First-principles data

At the PBEsol level, neutral antisite carbon on the aluminum sublattice (site 1 of 2) in Hf4Nb2Al3C3 in C2/c (24-atom cell, from the pure elements) shows a formation enthalpy of 3.35 eV. At the HSE06 level, a neutral missing sulfur atom (site 2 of 3) in Cd5ZnS4Se2 in Pmm2 (24-atom cell, from the pure elements) (remark: doubtful: it includes the strain energy of another functional's geometry) shows a formation enthalpy of 2.96 eV. At the PBEsol level, Li6Sn2SiF18 in P3 shows a volume of 11.0 Å³ per atom. At the HSE06 level, Ge2As2Te5 in P-3m1 shows a theoretical widest DOS gap near the Fermi level EF of 0.533 eV and a theoretical energy gap between occupied and unoccupied states of 0.533 eV. At the SevenNet-0 (machine-learned potential) level, V4AuC2S in P-6m2 (remark: without LO-TO splitting) shows an ω_max(Γ) of 547 cm-1. According to r2SCAN, a titanium substitutional on zirconium (site 3 of 3) in HfZr3C2N2 in Pmm2 (1 in 12) has a density of states N(E) averaged over approximately EF ± 0.4 eV of 0.231 states/eV per atom. At the PBEsol level, In2S in P21/m shows an a of 3.898 Å, a lattice parameter b of 5.861 Å, a lattice constant c of 6.568 Å, a calculated density of 6.066 g/cm^3, an average distance from each atom to its closest neighbor of 2.743 Å and a mean bond length at the S site for 6-fold coordination of 2.812 Å. As measured, In2S (phase not stated) has a density of 5.87 g/cm³. At the PBEsol level, Fe2NiZnN in P4/mmm shows a bulk modulus B of 197 GPa. At the PBEsol level, a (100) film of HfZrMo (about 8 Å thick, with Nb for the outermost Zr) shows an average distance from each atom to its closest neighbor of 2.686 Å, a geometric thickness (center to center of the outermost atoms) of 6.482 Å and a separation between a replacement atom and the closest atom in the rest of the thin film of 2.567 Å. At the HSE06 level, Sb substituting for Te (site 3 of 4) in Mg3Cd3S2Te4 in P1 (1 in 12) shows a theoretical widest DOS gap near the Fermi level EF of 1.437 eV and a theoretical energy gap between occupied and unoccupied states of 0.000 eV. At the optB88-vdW level, a sulfur substitutional on selenium in ordered InTe0.5Se0.5 in R-3m (1 in 7) (remark: doubtful: it includes the strain energy of another functional's geometry) shows a ΔE_sub of -0.11 eV. At the PET-MAD-S 1.6 (machine-learned potential) level, Ta3Ag2 in I4/mmm shows a VRH shear modulus G of 48.48 GPa, a Young's modulus (Voigt–Reuss–Hill average) of 131.1 GPa, a C11 of 180.6 GPa, a C12 of 144.8 GPa, a C13 of 119.6 GPa and a C33 of 200.2 GPa. According to r2SCAN-L, a silicon substitutional on aluminum in AuAlS2 in Ibam (1 in 8) (remark: doubtful: it includes the strain energy of another functional's geometry) has a ΔE_sub of 3.23 eV. According to PET-OMAD-S (machine-learned potential), In5GaN2As4 in Cm has a heat of formation of 0.04 eV per atom. According to r2SCAN, a neutral P-on-Al antisite (site 1 of 6) in Al3NP2 in P3m1 (48-atom cell) has an average outward relaxation of the first-neighbor shell around the defect of 0.060 Å and a maximum host-atom displacement Δr_max of 0.215 Å. According to HSE06, tetragonal Nb4N3 has a density of states N(E) averaged over approximately EF ± 0.4 eV of 0.305 states/eV per atom.